First-principles data

N on O's site in amorphous In-Ga-Zn oxide (In:Ga:Zn = 3:2:1), at an O site originally bonded to Ga at 1.86 Å, Ga at 1.95 Å, In at 2.15 Å by HISS (remark: a learned potential made the glass; not checked against measurements, and a related check on crystals missed; a single hole may be bound too weakly; one site in one model) → charge-state transition level (+/0) under the CBM 1.26 eV, charge-state transition level (0/−) under the CBM 0.79 eV, charge-state transition level (+/0) referenced to the VBM 2.19 eV, charge-state transition level (0/−) referenced to the VBM 2.66 eV
bare RuAl(110), C atom (bonded to H, 2 C and Ru; one of 4 alike) of intact adsorbed tricarbonyl(1,3-cyclohexadiene)ruthenium, coverage 1.00 per nm² by r2SCAN ΔSCF on r2SCAN+rVV10 geometries (remark: its lab check passed, but had no case like this) → E_B(C 1s) (E_F = 0, calibrated to one experimental line) 283.80 eV
gas-phase DEA reaction RuO₃F + e⁻ → RuO₂F⁻ + O by CCSD(T)//ωB97X-D3(BJ) (remark: not checked against measurements; some of this molecule's thresholds have a large triples correction) → thermochemical onset at 0 K 0.15 eV
cobalt monosilicide (P2₁3), carbon atoms randomly occupying silicon lattice sites, c = 3.1/100 per lattice site, or 6% relative to Si sites only by DFT (PBEsol) → typical spacing from one carbon atom to the closest other carbon atom 3.61 Å, typical nearest-neighbor distance from C to Si 2.58 Å, typical nearest-neighbor distance from C to Co 1.96 Å, typical spacing from one silicon atom to the closest other silicon atom 2.68 Å, typical nearest-neighbor distance from Si to Co 2.28 Å, typical spacing from one cobalt atom to the closest other cobalt atom 2.66 Å